First-principles data

monoclinic W2Mo2S5Se3 (Cm), In(Mo) center (next to 3 S and 3 Se), 1-in-4 replacement by B3LYP => total spin magnetic moment of the cell 1 μB, largest atomic spin magnetic moment 0.158 μB
monoclinic BaV3O8 (P21/m), S(O) center (site 3 of 6), 1-in-32 replacement by LDA => total spin magnetic moment of the cell 4 μB, largest atomic spin magnetic moment 0.799 μB
GaAl5As4Sb2 (P3m1), neutral As vacancy (site 3 of 4), 48-atom cell by HISS (remark: doubtful) => total spin magnetic moment of the cell 0.500 μB, largest atomic spin magnetic moment 0.060 μB
orthorhombic GeO (germanium monoxide) (Pca21), P(O) center, 1-in-16 replacement by r²SCAN+rVV10 => total spin magnetic moment of the cell 1 μB, largest atomic spin magnetic moment 0.229 μB
monoclinic In4Al3P5Sb2 (Cm), neutral V(Al) center (site 3 of 3), periodic cell with 42 atoms by optPBE-vdW (remark: doubtful) => total spin magnetic moment of the cell 0.450 μB, largest atomic spin magnetic moment 0.044 μB
Ca4IrO6 (R-3c), Cr substituting for Ir, 1 in 4 by LDA (remark: doubtful: the moment doesn't fit the electron count, so bands are partly filled on this k-mesh) => total spin magnetic moment of the cell 5.342 μB, largest atomic spin magnetic moment 2.141 μB
Mg2Mo3O8 (P63mc), V substituting for Mo, 1 in 6 by SOGGA11 => total spin magnetic moment of the cell 0.998 μB, largest atomic spin magnetic moment 0.543 μB
monoclinic MgZnSiO4 (Cm), neutral V(Si) center (site 2 of 2), periodic cell with 28 atoms by r²SCAN+rVV10 => total spin magnetic moment of the cell 4 μB, largest atomic spin magnetic moment 1.279 μB
rhombohedral Sc3IrO6 (R-3), neutral V(Ir) center (site 1 of 2), periodic cell with 40 atoms by LDA (remark: doubtful: the moment doesn't fit the electron count, so bands are partly filled on this k-mesh) => total spin magnetic moment of the cell 0.686 μB, largest atomic spin magnetic moment 0.416 μB
tetragonal Cd7Se5Te2 (I-4m2), neutral Cd(Te) center, periodic cell with 28 atoms by LDA (remark: doubtful: the moment doesn't fit the electron count, so bands are partly filled on this k-mesh) => total spin magnetic moment of the cell 0.528 μB, largest atomic spin magnetic moment 0.146 μB
rhombohedral Al2B4N5As (R3), neutral V(N) center (site 2 of 3), periodic cell with 48 atoms by r²SCAN => total spin magnetic moment of the cell 1 μB, largest atomic spin magnetic moment 0.119 μB
Ca2GeS4 (P21), N substituting for S (site 3 of 4), 1 in 16 by rev-vdW-DF2 => total spin magnetic moment of the cell 1 μB, largest atomic spin magnetic moment 0.480 μB
tetragonal NaMgSb (P4/nmm), Cd(Na) center, 6.25% Cd doping by r²SCAN+D4 (remark: doubtful: the moment doesn't fit the electron count, so bands are partly filled on this k-mesh) => total spin magnetic moment of the cell 0.750 μB, largest atomic spin magnetic moment 0.193 μB
monoclinic Rb4AuICl2 (P2/m), O(Cl) center (site 2 of 2), 1-in-8 replacement by r²SCAN => total spin magnetic moment of the cell 1 μB, largest atomic spin magnetic moment 0.983 μB
rhombohedral RbZn4P3 (R-3m), C(P) center (4-fold site), 1-in-12 replacement by PBEsol (remark: doubtful) => total spin magnetic moment of the cell 0.331 μB, largest atomic spin magnetic moment 0.025 μB
rhombohedral CaNi4O8 (R-3m), P(O) center (site 2 of 2), 3.12% P doping by r²SCAN => total spin magnetic moment of the cell 6.934 μB, largest atomic spin magnetic moment 1.681 μB
UNCl (P4/nmm), Ta substituting for U, 1 in 8 by PBEsol => total spin magnetic moment of the cell 15 μB, largest atomic spin magnetic moment 1.598 μB
TlHgAsS3 (Cmce), Cd substituting for Tl, 25% Cd by HLE17 (remark: doubtful: the moment doesn't fit the electron count, so bands are partly filled on this k-mesh) => total spin magnetic moment of the cell 0.781 μB, largest atomic spin magnetic moment 0.231 μB
monoclinic lanthanum niobate, Ru(Nb) center, 1-in-4 replacement by r²SCAN => total spin magnetic moment of the cell 1 μB, largest atomic spin magnetic moment 0.541 μB
wolframite-type magnesium molybdate (P2/c), Bi(Mo) center, 1-in-4 replacement by r²SCAN => total spin magnetic moment of the cell 1 μB, largest atomic spin magnetic moment 0.309 μB
monoclinic Rb2CaBr4 (C2/m), Se(Br) center (next to 2 Ca), 1-in-20 replacement by WC => total spin magnetic moment of the cell 1 μB, largest atomic spin magnetic moment 0.835 μB
tetragonal CrPd14Te (P4/mmm), neutral V(Pd) center (site 1 of 5), periodic cell with 32 atoms by r²SCAN+rVV10 (remark: doubtful) => total spin magnetic moment of the cell 4.53 μB
monoclinic FeAsO4 (ferric arsenate) (C2), neutral V(Fe) center, periodic cell with 24 atoms by r²SCAN => total spin magnetic moment of the cell 4 μB, largest atomic spin magnetic moment 3.896 μB
SnPt2Se6, In(Sn) center in a sheet, 1-in-4 replacement by PBEsol (remark: doubtful) => total spin magnetic moment of the cell 0.497 μB, largest atomic spin magnetic moment 0.035 μB
monoclinic Na2ScSbTe4 (P2/m), Ti(Sb) center, 1-in-4 replacement by DD-PBE0 => total spin magnetic moment of the cell 1 μB, largest atomic spin magnetic moment 0.883 μB
triclinic MnPdO4 (P-1), Cr(Mn) center, 1-in-6 replacement by r²SCAN => total spin magnetic moment of the cell 1 μB, largest atomic spin magnetic moment 2.522 μB
rhombohedral Li2MgCoF6 (R3), Pb(Li) center (6-fold site), 1-in-8 replacement by r²SCAN+rVV10 => total spin magnetic moment of the cell 11 μB, largest atomic spin magnetic moment 2.556 μB
wurtzite silicon carbide, vanadium-for-Si substitution, 1-in-18 replacement by WC => total spin magnetic moment of the cell 1 μB, largest atomic spin magnetic moment 0.717 μB
ringwoodite (magnesium orthosilicate), Co(Mg) center, 1-in-16 replacement by optB88-vdW => total spin magnetic moment of the cell 3 μB, largest atomic spin magnetic moment 2.518 μB
orthorhombic K4H3Cl (Cmmm), neutral V(K) center (next to 1 Cl and 5 H), periodic cell with 48 atoms by r²SCAN => total spin magnetic moment of the cell 1 μB, largest atomic spin magnetic moment 0.147 μB
rhombohedral InGaAl2S6 (R3), Cd(Al) center (site 1 of 2), 1-in-6 replacement by PBEsol (remark: doubtful: the moment doesn't fit the electron count, so bands are partly filled on this k-mesh) => total spin magnetic moment of the cell 0.719 μB, largest atomic spin magnetic moment 0.047 μB
trigonal MgCd2Zn3Se6 (P3m1), neutral V(Cd) center (site 2 of 2), periodic cell with 36 atoms by r²SCAN (remark: doubtful: the moment doesn't fit the electron count, so bands are partly filled on this k-mesh) => total spin magnetic moment of the cell 0.814 μB, largest atomic spin magnetic moment 0.116 μB